With r²SCAN, we obtain for the (101) surface of Rb2TcCl2Br4 [I4/mmm] (11.7 Å film) a surface energy of 0.10 J m⁻².

Calculations on an ultrathin sheet of ordered PtSe1.5Te0.5 [P21/m, #11] (2 monolayers) with r²SCAN+D3(BJ) yield a cleavage energy of 0.53 J m⁻².

Calculations on P substituting for S (8-fold site) in Rb6HgS4 [P63mc] (1 in 16) with GGA-PBEsol yield a net spin magnetisation per cell of 1 μB and a largest local magnetic moment (spin contribution) of 0.448 μB.

With r²SCAN+SOC, we obtain for N_i^0 in Ir5RhAl6 [Cmmm, #65] (36-atom supercell, referenced to the pure elements) (remark: doubtful: it includes the strain energy of another functional's geometry) a defect formation enthalpy ΔH_f of 3.50 eV.